Computed values

| crystal | symmetry | functional | shear modulus [GPa] | Young's modulus [GPa] |
|---|---|---|---|---|
| LaBiIn2S6 | Pmn21 | r2SCAN+rVV10 | 18 | 46 |